Task: estimate the PBE0-D3(BJ)/SMD//B3LYP-D4 with 12 explicit outer waters result for the formation of [Pb(C3H4N2)2(H2O)2]²⁺ from [Pb(C3H4N2)(H2O)3]²⁺ and C3H4N2 in aqueous solution with release of H2O (ligand, in any protonation state: imidazole) (remark: the same calculation in ωB97M-V/SMD missed its lab check; the method's mean absolute error on like measurements is 3.3 log units).
Answer: log10 of the association constant at 25 °C 0.7

Task: estimate the PBE0-D3(BJ)/SMD//B3LYP-D4 with no outer waters result for [Ir(H2O)6]³⁺(aq) + C3H3N2⁻(aq) ⇌ [Ir(C3H4N2)(OH)(H2O)4]²⁺(aq) + H2O (ligand, in any protonation state: imidazole) (remark: the same calculation in ωB97M-V/SMD missed its lab check; the method's mean absolute error on like measurements is 10.0 log units).
Answer: log10 of the association constant at 25 °C 36.4

Task: estimate the r²SCAN-D4/SMD//B3LYP-D4 with no outer waters result for the solution-phase equilibrium H2PO4⁻ + [Bi(H2PO4)(H2O)7]²⁺ ⇌ [Bi(H2PO4)2(H2O)4]⁺ + 3 H2O (solvent: water) (ligand, in any protonation state: phosphate) (remark: the same calculation in ωB97M-V/SMD missed its lab check; the method's mean absolute error on like measurements is 10.1 log units).
Answer: log10 of the association constant at 25 °C 10.1

Task: estimate the DLPNO-CCSD(T)/CBS//B3LYP-D4 plus ωB97M-V/SMD solvation with no outer waters result for the reaction of aqueous HfF4(H2O)4 with F⁻ to form HfF5(H2O)2⁻ and 2 H2O (remark: the same calculation in ωB97M-V/SMD missed its lab check; the method's mean absolute error on like measurements is 9.5 log units).
Answer: log10 of the association constant at 25 °C 22.3